Q: What does r2SCAN with half a core hole give for an O atom (of a hydroxyl; neighbours In at 2.11 Å (which has 5 O), Zn at 2.17 Å (4 O), Zn at 2.19 Å (4 O); H at 0.973 Å; 0.97 Å from the defect) at interstitial H (charge +1; as a hydroxyl; nearest metals In at 2.6 Å, Zn at 2.7 Å, Zn at 2.7 Å, Zn at 2.7 Å and Ga at 3.3 Å) in a-InGaZnO4 (low density, 5.24 g/cc) (broadening of 1 eV, energy axis shifted so the ZnO peak matches experiment) (remark: such values missed their lab check; a learned potential made the glass)?
A: The O K-edge absorption onset at a cross section of 0.25 Mb is 533.21 eV, the absorption-weighted mean photon energy ⟨E⟩ at the O K edge from 528 to 548 eV is 539.76 eV and the X-ray energy at which the O K-edge absorption has its only peak is 538.3 eV.

Q: What does LAK with a full core hole on r2SCAN geometries give for an O atom (neighbours In at 2.09 Å (which has 5 O), In at 2.17 Å (5 O), In at 2.19 Å (5 O); 2.44 Å from the defect) at an O vacancy (charge +2; the missing O was bonded to 4 In; nearest metals In at 2.3 Å, In at 2.4 Å, In at 2.5 Å, In at 2.6 Å and In at 3.6 Å) in amorphous In-Ga-Zn-O (In:Ga:Zn = 3:1:1) (broadening of 1 eV, energy axis shifted so the ZnO peak matches experiment) (remark: such values missed their lab check; a learned potential made the glass)?
A: The O K-edge absorption onset at a cross section of 0.25 Mb is 530.95 eV, the absorption-weighted mean photon energy ⟨E⟩ at the O K edge from 528 to 548 eV is 537.72 eV, the photon energy of the 1st of 3 absorption maxima at the oxygen K edge is 532.2 eV, the O K-edge NEXAFS peak energy (2nd peak out of 3) is 536.3 eV and the energy position of peak 3 of 3 in the O K-edge absorption spectrum is 545.2 eV.

Q: What does r2SCAN with half a core hole give for an O atom (of a hydroxyl; neighbours Zn at 1.94 Å (which has 4 O), In at 2.06 Å (5 O); H at 0.979 Å; 0.98 Å from the defect) at interstitial H (charge +1; as a hydroxyl; nearest metals Zn at 2.5 Å, Zn at 2.5 Å, Zn at 2.5 Å, In at 2.6 Å and In at 2.7 Å) in amorphous In-Ga-Zn-O (In:Ga:Zn = 2:1:2) (broadening of 1 eV, energy axis shifted so the ZnO peak matches experiment) (remark: such values missed their lab check; a learned potential made the glass; the structure isn't a minimum in HSE06)?
A: The O K-edge absorption onset at a cross section of 0.25 Mb is 533.06 eV, the absorption-weighted mean photon energy ⟨E⟩ at the O K edge from 528 to 548 eV is 540.42 eV, the photon energy of the 1st of 3 absorption maxima at the oxygen K edge is 537.4 eV, the O K-edge NEXAFS peak energy (2nd peak out of 3) is 540.4 eV and the energy position of peak 3 of 3 in the O K-edge absorption spectrum is 543.8 eV.

Q: What does r2SCAN with half a core hole give for an O atom (neighbours Ga at 1.82 Å (which has 4 O), Zn at 1.99 Å (5 O), In at 2.08 Å (6 O); 3.38 Å from the defect) at an O vacancy (charge 0; the missing O was bonded to 1 In and 2 Ga; nearest metals Ga at 1.5 Å, In at 1.7 Å, Ga at 2.9 Å, In at 3.0 Å and Zn at 3.2 Å) in amorphous In-Ga-Zn-O (In:Ga:Zn = 4:2:3) (broadening of 1 eV, energy axis shifted so the ZnO peak matches experiment) (remark: such values missed their lab check; a learned potential made the glass)?
A: The O K-edge absorption onset at a cross section of 0.25 Mb is 531.92 eV, the absorption-weighted mean photon energy ⟨E⟩ at the O K edge from 528 to 548 eV is 539.01 eV, the photon energy of the 1st of 3 absorption maxima at the oxygen K edge is 533.9 eV, the O K-edge NEXAFS peak energy (2nd peak out of 3) is 536.2 eV and the energy position of peak 3 of 3 in the O K-edge absorption spectrum is 540.9 eV.

Task: estimate the r2SCAN with half a core hole result for an O atom (neighbours Ga at 1.85 Å (which has 4 O), Ga at 1.85 Å (4 O), Zn at 2.06 Å (4 O)) in amorphous In-Ga-Zn-O (In:Ga:Zn = 1:3:2) (quenched sample no. 4, free of defects, convolved with a 1 eV broadening function, energies calibrated on the observed peak of ZnO) (remark: such values missed their lab check; a learned potential made the glass).
Answer: O K-edge absorption onset at a cross section of 0.25 Mb 532.39 eV, absorption-weighted mean photon energy ⟨E⟩ at the O K edge from 528 to 548 eV 539.02 eV, photon energy of the 1st of 3 absorption maxima at the oxygen K edge 534.3 eV, O K-edge NEXAFS peak energy (2nd peak out of 3) 537.2 eV and energy position of peak 3 of 3 in the O K-edge absorption spectrum 543.8 eV

Task: estimate the LAK with a full core hole on r2SCAN geometries result for an O atom (of a hydroxyl; neighbours In at 2.09 Å (which has 5 O), Zn at 2.21 Å (5 O), In at 2.24 Å (6 O); H at 1.005 Å; 1.0 Å from the defect) at interstitial H (charge +1; as a hydroxyl; nearest metals In at 2.5 Å, In at 2.7 Å, In at 2.7 Å, Zn at 2.8 Å and Zn at 2.9 Å) in amorphous In-Zn oxide (In:Zn = 1:1) (1 eV broadening, energy scale calibrated to ZnO's measured peak) (remark: such values missed their lab check; a learned potential made the glass; includes a lasting rearrangement of the glass).
Answer: O K-edge absorption onset at a cross section of 0.25 Mb 533.19 eV, absorption-weighted mean photon energy ⟨E⟩ at the O K edge from 528 to 548 eV 539.29 eV and X-ray energy at which the O K-edge absorption has its only peak 538.6 eV

Task: estimate the r2SCAN with a full core hole result for an O atom (neighbours Zn at 1.98 Å (which has 4 O), In at 2.06 Å (5 O), Zn at 2.07 Å (4 O), In at 2.17 Å (5 O); 3.47 Å from the defect) at an O vacancy (charge +2; the missing O was bonded to 1 In and 3 Zn; nearest metals Zn at 1.7 Å, In at 2.0 Å, Zn at 2.6 Å, Zn at 3.1 Å and Zn at 3.2 Å) in amorphous In-Zn oxide (In:Zn = 1:3) (1 eV broadening, energy scale calibrated to ZnO's measured peak) (remark: such values missed their lab check; a learned potential made the glass).
Answer: O K-edge absorption onset at a cross section of 0.25 Mb 531.39 eV, absorption-weighted mean photon energy ⟨E⟩ at the O K edge from 528 to 548 eV 538.80 eV, photon energy of the 1st of 4 absorption maxima at the oxygen K edge 534.6 eV, O K-edge NEXAFS peak energy (2nd peak out of 4) 537.3 eV, energy position of peak 3 of 4 in the O K-edge absorption spectrum 542.8 eV and O K-edge XAS peak position (4th of 4 peaks) 545.4 eV

Task: estimate the r2SCAN with half a core hole result for an O atom (neighbours In at 2.13 Å (which has 6 O), In at 2.15 Å (5 O), In at 2.18 Å (6 O), In at 2.43 Å (5 O); 3.04 Å from the defect) at an O vacancy (charge +2; the missing O was bonded to 3 In; nearest metals In at 2.1 Å, In at 2.5 Å, In at 3.3 Å, In at 3.4 Å and In at 3.5 Å) in non-crystalline In2O3 (broadening of 1 eV, energy axis shifted so the ZnO peak matches experiment) (remark: such values missed their lab check; a learned potential made the glass; includes a lasting rearrangement of the glass).
Answer: O K-edge absorption onset at a cross section of 0.25 Mb 530.60 eV, absorption-weighted mean photon energy ⟨E⟩ at the O K edge from 528 to 548 eV 538.19 eV, photon energy of the 1st of 3 absorption maxima at the oxygen K edge 533.4 eV, O K-edge NEXAFS peak energy (2nd peak out of 3) 538.7 eV and energy position of peak 3 of 3 in the O K-edge absorption spectrum 546.2 eV

Task: estimate the r2SCAN with half a core hole result for a random O atom in amorphous In-Ga-O with In:Ga = 3:1 (pristine) (remark: such values missed their lab check; a learned potential made the glass).
Answer: photon energy at which the O K-edge absorption cross-section rises to 0.25 Mb (mean of 32 sites, 1 eV broadening, calibrated on the experimental ZnO peak) 531.80 eV, lowest O K-edge XAS onset energy among 32 sites (at a cross section of 0.25 Mb, broadened by 1 eV, aligned to the experimental ZnO peak) 530.93 eV, max E_onset of the O K edge (32 sites, σ_abs = 0.25 Mb, broadening 1 eV, aligned to exp. ZnO peak) 532.60 eV, variability (1 SD) of the O K-edge absorption threshold across 32 sites 0.44 eV, O K-edge XANES onset at 0.25 Mb (mean of the 8 sites with 2 In and 1 Ga nearest neighbours, broadened by 1 eV, energy scale aligned to the measured ZnO peak) 531.68 eV and O K-edge XAS leading-edge position at a cross section of 0.25 Mb, averaged across the 6 absorbing atoms each bonded to 3 In, with 1 eV broadening and energies calibrated to the measured ZnO peak 531.31 eV

Task: estimate the r2SCAN with a full core hole result for an O atom (neighbours Ga at 1.83 Å (which has 4 O), Ga at 1.85 Å (4 O), Ga at 2.05 Å (6 O)) in amorphous In-Ga-Zn-O (In:Ga:Zn = 1:3:6) (quenched sample no. 3, free of defects, convolved with a 1 eV broadening function, energies calibrated on the observed peak of ZnO) (remark: such values missed their lab check; a learned potential made the glass).
Answer: O K-edge absorption onset at a cross section of 0.25 Mb 532.53 eV, absorption-weighted mean photon energy ⟨E⟩ at the O K edge from 528 to 548 eV 538.68 eV, photon energy of the 1st of 3 absorption maxima at the oxygen K edge 535.5 eV, O K-edge NEXAFS peak energy (2nd peak out of 3) 537.8 eV and energy position of peak 3 of 3 in the O K-edge absorption spectrum 546.8 eV

Q: What does r2SCAN with half a core hole give for an O atom (neighbours Ga at 1.86 Å (which has 4 O), In at 2.08 Å (5 O), In at 2.09 Å (5 O)) in amorphous In-Ga-Zn oxide (In:Ga:Zn = 1:1:2) (defect-free, quenched sample 3, 1 eV broadening, energy scale calibrated to ZnO's measured peak) (remark: such values missed their lab check; a learned potential made the glass)?
A: The O K-edge absorption onset at a cross section of 0.25 Mb is 532.24 eV, the absorption-weighted mean photon energy ⟨E⟩ at the O K edge from 528 to 548 eV is 538.45 eV, the photon energy of the 1st of 3 absorption maxima at the oxygen K edge is 534.3 eV, the O K-edge NEXAFS peak energy (2nd peak out of 3) is 535.9 eV and the energy position of peak 3 of 3 in the O K-edge absorption spectrum is 538.0 eV.

Task: estimate the r2SCAN with half a core hole result for an O atom (neighbours Ga at 1.86 Å (which has 5 O), Zn at 1.87 Å (4 O), In at 2.05 Å (5 O); 2.51 Å from the defect) at an O vacancy (charge +2; the missing O was bonded to 2 In and 2 Zn; nearest metals Zn at 2.2 Å, Zn at 2.4 Å, In at 2.5 Å, In at 2.7 Å and Ga at 2.9 Å) in amorphous In-Ga-Zn oxide (In:Ga:Zn = 2:1:1) (1 eV broadening, energy scale calibrated to ZnO's measured peak) (remark: such values missed their lab check; a learned potential made the glass; includes a lasting rearrangement of the glass).
Answer: O K-edge absorption onset at a cross section of 0.25 Mb 531.30 eV, absorption-weighted mean photon energy ⟨E⟩ at the O K edge from 528 to 548 eV 539.19 eV, photon energy of the 1st of 4 absorption maxima at the oxygen K edge 533.6 eV, O K-edge NEXAFS peak energy (2nd peak out of 4) 535.7 eV, energy position of peak 3 of 4 in the O K-edge absorption spectrum 541.6 eV and O K-edge XAS peak position (4th of 4 peaks) 546.0 eV

Task: estimate the r2SCAN with a full core hole result for an O atom (neighbours Zn at 2.07 Å (which has 4 O), In at 2.13 Å (5 O), In at 2.17 Å (6 O), In at 2.18 Å (6 O)) in amorphous In-Ga-Zn-O (In:Ga:Zn = 5:1:3) (quenched sample no. 4, free of defects, convolved with a 1 eV broadening function, energies calibrated on the observed peak of ZnO) (remark: such values missed their lab check; a learned potential made the glass).
Answer: O K-edge absorption onset at a cross section of 0.25 Mb 531.68 eV, absorption-weighted mean photon energy ⟨E⟩ at the O K edge from 528 to 548 eV 538.23 eV, photon energy of the 1st of 3 absorption maxima at the oxygen K edge 533.6 eV, O K-edge NEXAFS peak energy (2nd peak out of 3) 535.3 eV and energy position of peak 3 of 3 in the O K-edge absorption spectrum 539.0 eV

Q: What does r2SCAN with a full core hole give for the mean spectrum of 32 random O atoms in amorphous In-Ga-Zn-O (In:Ga:Zn = 3:1:2) (without defects, with a broadening of 1 eV, energy calibration based on the measured peak position of ZnO) (remark: such values missed their lab check; a learned potential made the glass)?
A: The O K-edge absorption onset at a cross section of 0.25 Mb is 531.68 eV, the absorption-weighted mean photon energy ⟨E⟩ at the O K edge from 528 to 548 eV is 538.44 eV, the photon energy of the 1st of 2 absorption maxima at the oxygen K edge is 533.9 eV and the O K-edge NEXAFS peak energy (2nd peak out of 2) is 537.1 eV.

Q: What does r2SCAN with half a core hole give for an O atom (neighbours Ga at 1.83 Å (which has 4 O), Zn at 1.96 Å (5 O), In at 2.14 Å (5 O)) in amorphous In-Ga-Zn oxide (In:Ga:Zn = 1:2:1) (defect-free, quenched sample 3, 1 eV broadening, energy scale calibrated to ZnO's measured peak) (remark: such values missed their lab check; a learned potential made the glass)?
A: The O K-edge absorption onset at a cross section of 0.25 Mb is 531.98 eV, the absorption-weighted mean photon energy ⟨E⟩ at the O K edge from 528 to 548 eV is 538.86 eV, the photon energy of the 1st of 3 absorption maxima at the oxygen K edge is 534.1 eV, the O K-edge NEXAFS peak energy (2nd peak out of 3) is 537.0 eV and the energy position of peak 3 of 3 in the O K-edge absorption spectrum is 539.8 eV.

Task: estimate the r2SCAN with a full core hole result for an O atom (neighbours Ga at 1.94 Å (which has 5 O), Zn at 2.00 Å (4 O), Zn at 2.11 Å (5 O), In at 2.11 Å (5 O)) in amorphous In-Ga-Zn-O (In:Ga:Zn = 1:1:4) (quenched sample no. 1, free of defects, convolved with a 1 eV broadening function, energies calibrated on the observed peak of ZnO) (remark: such values missed their lab check; a learned potential made the glass).
Answer: O K-edge absorption onset at a cross section of 0.25 Mb 531.97 eV, absorption-weighted mean photon energy ⟨E⟩ at the O K edge from 528 to 548 eV 538.72 eV, photon energy of the 1st of 2 absorption maxima at the oxygen K edge 535.7 eV and O K-edge NEXAFS peak energy (2nd peak out of 2) 538.1 eV

Q: What does LAK with a full core hole on r2SCAN geometries give for an O atom (neighbours Ga at 1.82 Å (which has 4 O), Ga at 1.93 Å (5 O), In at 2.20 Å (5 O)) in amorphous In-Ga-O with In:Ga = 1:1 (quenched sample no. 2, free of defects, convolved with a 1 eV broadening function, energies calibrated on the observed peak of ZnO) (remark: such values missed their lab check; a learned potential made the glass)?
A: The O K-edge absorption onset at a cross section of 0.25 Mb is 532.25 eV, the absorption-weighted mean photon energy ⟨E⟩ at the O K edge from 528 to 548 eV is 538.82 eV, the photon energy of the 1st of 4 absorption maxima at the oxygen K edge is 533.8 eV, the O K-edge NEXAFS peak energy (2nd peak out of 4) is 534.9 eV, the energy position of peak 3 of 4 in the O K-edge absorption spectrum is 540.1 eV and the O K-edge XAS peak position (4th of 4 peaks) is 545.5 eV.

Q: What does LAK with a full core hole on r2SCAN geometries give for a random O atom in amorphous In-Ga-Zn-O (In:Ga:Zn = 4:1:1) (pristine) (remark: such values missed their lab check; a learned potential made the glass)?
A: The photon energy at which the O K-edge absorption cross-section rises to 0.25 Mb (mean of 32 sites, 1 eV broadening, calibrated on the experimental ZnO peak) is 531.79 eV, the lowest O K-edge XAS onset energy among 32 sites (at a cross section of 0.25 Mb, broadened by 1 eV, aligned to the experimental ZnO peak) is 530.98 eV, the max E_onset of the O K edge (32 sites, σ_abs = 0.25 Mb, broadening 1 eV, aligned to exp. ZnO peak) is 532.73 eV, the variability (1 SD) of the O K-edge absorption threshold across 32 sites is 0.45 eV, the O K-edge XANES onset at 0.25 Mb (mean of the 7 sites with 2 In and 1 Ga nearest neighbours, broadened by 1 eV, energy scale aligned to the measured ZnO peak) is 531.88 eV and the site-averaged O K-edge XANES onset energy (3 sites with 2 In, 1 Ga, and 1 Zn nearest neighbors, 0.25 Mb cross-section criterion, 1 eV broadening, energy scale aligned with the measured ZnO peak) is 531.88 eV.